First-principles data

monoclinic Al1 Cu1 S1 Se1 (Cc); DFT (r2SCAN) (remark: signs depend on the cell's orientation); second-order NLO tensor element d13: -3.96 pm/V; second-order NLO tensor element d12: -3.19 pm/V; second-order NLO tensor element d32: -2.43 pm/V; second-order NLO tensor element d31: 2.33 pm/V; second-order NLO tensor element d11: -1.09 pm/V; second-order NLO tensor element d33: -0.31 pm/V
orthorhombic Ba1 N8 O1 Si6 (Imm2); DFT (r2SCAN) (remark: signs depend on the cell's orientation); second-order NLO tensor element d31: -0.47 pm/V
tetragonal La3 N11 Si6 (P4bm); DFT (r2SCAN) (remark: signs depend on the cell's orientation); second-order NLO tensor element d33: -1.81 pm/V
hexagonal Ge1 Si1 (P6̄m2); DFT (r2SCAN) (remark: signs depend on the cell's orientation); second-order NLO tensor element d22: -1.36 pm/V
stillwellite-type PbBPO₅; DFT (r2SCAN) (remark: signs depend on the cell's orientation); second-order NLO tensor element d11: -0.07 pm/V
monoclinic Ba1 N10 Si7 (Pc); DFT (r2SCAN) (remark: signs depend on the cell's orientation); second-order NLO tensor element d33: 0.13 pm/V; second-order NLO tensor element d11: 0.00 pm/V
tetragonal silver aluminum selenide (AgAlSe₂) (P4̄m2); DFT (r2SCAN) (remark: signs depend on the cell's orientation); second-order NLO tensor element d31: -0.61 pm/V
sinoite (Si₂ON₂); DFT (r2SCAN) (remark: signs depend on the cell's orientation); second-order NLO tensor element d32: 1.00 pm/V; second-order NLO tensor element d33: -0.65 pm/V; second-order NLO tensor element d31: 0.52 pm/V